- amorphous SiO2 surface bearing 4.1 OH groups per nm², tris(cyclopentadienyl)lanthanum adsorbed, supercell area of 1.45 nm²: r2SCAN+rVV10 (remark: one patch of a glass that a learned potential made; the slab has a lower form) shortest distance from the molecule's La to the surface's O 2.76 Å, elongation of the molecule's most stretched La-C bond on adsorption 4 %, net Bader charge of the adsorbed molecule 0.05 e